| Compound | Functional | Remark | Result |
|---|---|---|---|
| MoOBr<sub>2</sub>_ads on molybdenum (321) | rev-vdW-DF2 | a pose with a barely broken bond is lower; some starts fell apart, so it may be short-lived | ZPE change on adsorption 0.02 eV; net Bader charge of the adsorbate -1.57 e; change in work function due to adsorption of one adsorbate per 1.11 nm² 0.11 eV; maximum harmonic vibrational wavenumber of the adsorbate 464 cm⁻¹ |
| cyclic surface species [CH<sub>2</sub>CH<sub>2</sub>CH<sub>2</sub>CHCH] on the Si termination of NbSi<sub>2</sub>(10-12) | rev-vdW-DF2 | - | ZPE change on adsorption 0.02 eV; net Bader charge of the adsorbate -1.22 e; change in work function due to adsorption of one adsorbate per 1.53 nm² -0.50 eV; maximum harmonic vibrational wavenumber of the adsorbate 3004 cm⁻¹ |
| Al(CH3CH(CH2)CH3)Br2 adsorbed on Al-terminated γ-TiAl(110) | rev-vdW-DF2 | - | ZPE change on adsorption -0.02 eV; net Bader charge of the adsorbate -1.10 e; change in work function due to adsorption of one adsorbate per 1.37 nm² 0.34 eV; maximum harmonic vibrational wavenumber of the adsorbate 2989 cm⁻¹ |
| CO_ads on rhodium (211) | rev-vdW-DF2 | - | ZPE change on adsorption 0.06 eV; net Bader charge of the adsorbate -0.25 e; change in work function due to adsorption of one adsorbate per 1.07 nm² 0.35 eV; maximum harmonic vibrational wavenumber of the adsorbate 1833 cm⁻¹ |
| CO bound to the silicon-terminated (10-11) face of hexagonal-phase MoSi<sub>2</sub> | rev-vdW-DF2 | - | ZPE change on adsorption 0.07 eV; net Bader charge of the adsorbate -0.42 e; change in work function due to adsorption of one adsorbate per 1.07 nm² 0.13 eV; maximum harmonic vibrational wavenumber of the adsorbate 1910 cm⁻¹ |
| SiHBr3 adsorbed on Si/Ti-terminated C54-TiSi2(131) (axes a < b < c) | rev-vdW-DF2 | some starts fell apart, so it may be short-lived | ZPE change on adsorption -0.02 eV; net Bader charge of the adsorbate -0.18 e; change in work function due to adsorption of one adsorbate per 1.11 nm² -0.34 eV; maximum harmonic vibrational wavenumber of the adsorbate 1956 cm⁻¹ |
| BH<sub>2</sub>Cl_ads on ruthenium (0001) | rev-vdW-DF2 | - | ZPE change on adsorption 0 eV; net Bader charge of the adsorbate -0.34 e; change in work function due to adsorption of one adsorbate per 1.02 nm² -0.23 eV; maximum harmonic vibrational wavenumber of the adsorbate 1716 cm⁻¹ |
| CH<sub>3</sub>C(CH<sub>2</sub>)OH(ads) on CoSi<sub>2</sub>(111) with Si termination | rev-vdW-DF2 | - | ZPE change on adsorption 0.01 eV; net Bader charge of the adsorbate 0.00 e; change in work function due to adsorption of one adsorbate per 1.12 nm² -0.91 eV; maximum harmonic vibrational wavenumber of the adsorbate 3090 cm⁻¹ |
| CH3CH2OH adsorbed on W(110) | rev-vdW-DF2 | - | ZPE change on adsorption 0.03 eV; net Bader charge of the adsorbate -0.01 e; change in work function due to adsorption of one adsorbate per 1.14 nm² -0.94 eV; maximum harmonic vibrational wavenumber of the adsorbate 3547 cm⁻¹ |
| AlH<sub>2</sub>(CH<sub>3</sub>) adsorbed on the Al-terminated θ-CuAl<sub>2</sub>(001) surface | rev-vdW-DF2 | - | ZPE change on adsorption 0.08 eV; change in work function due to adsorption of one adsorbate per 1.46 nm² -0.06 eV; maximum harmonic vibrational wavenumber of the adsorbate 3021 cm⁻¹ |